Simulation summary

Nb3WCN2 (Imm2) | DFT (PBEsol) | R at 589 nm 59.68 % | real part of the complex refractive index at 589 nm 3.752 | real part of the complex refractive index at 193 nm 1.885 | imaginary refractive index (193 nm) 2.100
Zn$_{4}$InAlO$_{7}$ (P6$_{3}$/mmc), under uniaxial strain of -2.4% in the [1$\bar{1}$00] direction | HSE06@PBE | calculated min. direct gap 3.040 eV